At the PBEsol level, As on the N site in c-boron nitride (1 in 27) shows a ΔE$_{sub}$ of 9.94 eV.
According to optB88-vdW, As on the Te site in Pt$_{2}$S$_{2}$SeTe (Pm) (1 in 4) (remark: doubtful: it includes the strain energy of another functional's geometry) has a ΔE$_{sub}$ of 0.00 eV.
At the SevenNet-0 (machine-learned potential) level, Ge substituting for Bi in NdBi2O4Br (P4/mmm) (1 in 8) shows a ΔE$_{sub}$ of 0.66 eV.
At the PBE+D4 level, Bi on the S site in a sheet of In$_{6}$TeSe$_{3}$S$_{2}$ (1 in 6) (remark: doubtful: it includes the strain energy of another functional's geometry) shows a ΔE$_{sub}$ of 2.41 eV.
At the PET-OMat-S (machine-learned potential) level, Mo substituting for V in Ti3V2Si3 (P63/mcm) (1 in 8) shows a ΔE$_{sub}$ of 0.27 eV.
According to SCAN, Cl on the O site (site 4 of 4) in Mg$_{3}$ZnO$_{4}$ (Pmm2) (1 in 16) (remark: doubtful: it includes the strain energy of another functional's geometry) has a ΔE$_{sub}$ of 4.93 eV.
At the PET-OMat-S (machine-learned potential) level, Pb on the In site (site 3 of 3) in InGaP$_{2}$ (P3m1) (1 in 9) shows a ΔE$_{sub}$ of 1.33 eV.
According to PBE, As on the Se site (next to 3 Mo) in TaMoSe$_{4}$ (P$\bar{6}$m2) (1 in 16) (remark: doubtful: it includes the strain energy of another functional's geometry) has a ΔE$_{sub}$ of 1.50 eV.
At the PBEsol level, S substituting for N (site 1 of 3) in TaNb4N5 (P-6m2) (1 in 20) shows a ΔE$_{sub}$ of 2.32 eV.
At the rSCAN level, As substituting for Ge in GeSi5 (P-1) (1 in 4) (remark: doubtful: it includes the strain energy of another functional's geometry) shows a ΔE$_{sub}$ of 0.39 eV.
According to PET-OMat-S (machine-learned potential), Mn substituting for Co in CoNiSi4 (P4/mmm) (1 in 4) has a ΔE$_{sub}$ of 1.05 eV.
According to PET-OMat-S (machine-learned potential), Ta on the Sc site in ScCd$_{3}$ (P6$_{3}$/mmc) (1 in 6) has a ΔE$_{sub}$ of 2.50 eV.
At the PBE level, Ge on the In site (next to 3 P and 1 Sb) in In$_{4}$P$_{2}$AsSb (R3m) (1 in 16) shows a ΔE$_{sub}$ of 1.11 eV.
At the PBE level, In substituting for Cd in NaCdP (P63mc) (1 in 8) (remark: doubtful: it includes the strain energy of another functional's geometry) shows a ΔE$_{sub}$ of 0.38 eV.
According to MACE-MPA-0 (machine-learned potential), I on the Te site in α-germanium telluride (R3m) (1 in 16) has a ΔE$_{sub}$ of 0.11 eV.
At the r2SCAN level, Nb on the Ta site in TiTaAl$_{4}$ (Amm2) (1 in 6) (remark: doubtful: it includes the strain energy of another functional's geometry) shows a ΔE$_{sub}$ of -0.38 eV.